Computed values

## second transition state in the aqueous cleavage of the Zn-O bond of Zn(OH)(H2O)2-OZn(OH)(H2O)2 (a cluster model of an oxide of In, Ga, Zn or Sn, such as IGZO or ITO) by HF2⁻, 3 further explicit waters, etchant at 1 mol/L, a path on which the metal first binds the new group; at this point: Zn-O forms and Zn-O breaks
B3LYP-D4/C-PCM results
d(Zn–O) for the bond to the leaving group: 2.517 Å
magnitude of the imaginary wavenumber: 118 cm-1
forming Zn–O bond distance: 2.109 Å
forming bond–leaving group bond angle: 65 deg

## gaseous Zn(OH)2
PBE0-D3(BJ) results
Zn-O bond length (central atom to ligand): 1.754 Å
intrinsic atomic orbital charge on the central Zn: 1.43 e
central-atom Zn charge from Bader charge analysis: 1.22 e

## aqueous Zn(OH)(H2O)2-OZn(OH)(H2O)2, before any attack on the bond shown by the dash, its lowest tautomer has a proton moved
B3LYP-D4/C-PCM results
d(Zn–O) for the bond to the leaving group: 2.000 Å

## gas-phase reaction Pt(acac)2 + Zn(C2H5)2 → Pt(C2H5)(acac) + Zn(C2H5)(acac), acac: acetylacetonate
ωB97X-D3(BJ) results
Zn-O distance (new bond, second product): 1.95 Å
Zn–O Mayer bond order in the second product (new bond): 1.01
partial atomic charge of zinc in the second product (Hirshfeld method): 0.51 e

## second intermediate in the aqueous cleavage of the Zn-O bond of Zn(OH)(H2O)2-OGa(OH)2(H2O) (a cluster model of an oxide of In, Ga, Zn or Sn, such as IGZO or ITO) by HF2⁻, 3 further explicit waters, etchant at 1 mol/L, a path on which the metal first binds the new group; at this point: with the bond whole and a new group other than water on the metal
B3LYP-D4/C-PCM results
d(Zn–O) for the bond to the leaving group: 1.981 Å

## second intermediate in the aqueous cleavage of the Zn-O bond of Zn(OH)(H2O)2-OIn(OH)2(H2O) (a cluster model of an oxide of In, Ga, Zn or Sn, such as IGZO or ITO) by oxalic acid, 3 further explicit waters, etchant at 1 mol/L, a path on which the metal first binds the new group; at this point: with the bond whole and a new group other than water on the metal
B3LYP-D4/C-PCM results
d(Zn–O) for the bond to the leaving group: 1.994 Å

## the intermediate in the aqueous cleavage of the Zn-O bond of Zn(OH)(H2O)2-OGa(OH)2(H2O) (a cluster model of an oxide of In, Ga, Zn or Sn, such as IGZO or ITO) by F⁻, 3 further explicit waters, etchant at 1 mol/L, a path on which the metal first binds the new group; at this point: with the bond whole and a new group other than water on the metal
B3LYP-D4/C-PCM results
d(Zn–O) for the bond to the leaving group: 2.037 Å
new Zn–F bond length: 1.922 Å
angle θ between the newly formed bond and the bond to the leaving group (LG): 104 deg

## the intermediate in the aqueous cleavage of the Zn-O bond of Zn(OH)(H2O)2-OZn(OH)(H2O)2 (a cluster model of an oxide of In, Ga, Zn or Sn, such as IGZO or ITO) by HO2⁻ (keeping its O-O bond), 3 further explicit waters, etchant at 1 mol/L, a path on which the metal first binds the new group; at this point: with the bond whole and a new group other than water on the metal
B3LYP-D4/C-PCM results
d(Zn–O) for the bond to the leaving group: 2.009 Å

## gaseous Zn(OMe)2
PBE0-D3(BJ) results
Zn-O bond length (central atom to ligand): 1.752 Å
intrinsic atomic orbital charge on the central Zn: 1.42 e
central-atom Zn charge from Bader charge analysis: 1.23 e

## gaseous Zn(acac)2(C2H4), acac: acetylacetonato
PBE0-D3(BJ) results
Zn-O bond length (central atom to ligand): 1.935 Å
Zn-C bond length (central atom to ligand): 3.638 Å
intrinsic atomic orbital charge on the central Zn: 1.53 e
central-atom Zn charge from Bader charge analysis: 1.39 e

## gaseous Zn(O2CH)⁺, singlet, cation of: (formato)zinc
ωB97X-D3(BJ) results
central atom–ligand distance d(Zn–O): 1.956 Å
O-Zn-O bond angle: 68 deg

## first transition state in the aqueous cleavage of the Zn-O bond of Zn(OH)(H2O)2-OIn(OH)2(H2O) (a cluster model of an oxide of In, Ga, Zn or Sn, such as IGZO or ITO) by oxalic acid, 3 further explicit waters, etchant at 1 mol/L, a path on which the metal first binds the new group; at this point: Zn-O forms
B3LYP-D4/C-PCM results
d(Zn–O) for the bond to the leaving group: 1.965 Å
magnitude of the imaginary wavenumber: 67 cm-1
forming Zn–O bond distance: 2.785 Å
forming bond–leaving group bond angle: 69 deg